First-principles data

| compound | case | functional | remark | ΔETS, inhibited minus uninhibited surface, each at its best site [eV] |
|---|---|---|---|---|
| clean Cu(111) | reaction Ru(tmm)(CO)3 → Ru(tmm)(CO)2* + CO* (Ru(tmm)(CO)3 = tricarbonyl(trimethylenemethane)ruthenium) at a full inhibitor layer of diethyl sulfide (bound by Et2S → C4H9S* + ½ H2; 2.7 per nm²), less one molecule per cell,, 1.48 nm² supercell | r²SCAN+rVV10 | not checked against measurements; the inhibitors move aside, over an unknown barrier | 0.07 |